Calculated properties

| compound | symmetry | theory | remark | alloy formation enthalpy from the Pm-3m parent compounds BaMoO3 and PbMoO3 [meV per atom] |
|---|---|---|---|---|
| BaPbMo2O6 | Fm-3m | r²SCAN | doubtful: the cell and its end members may not have kept one structure | 0.210 |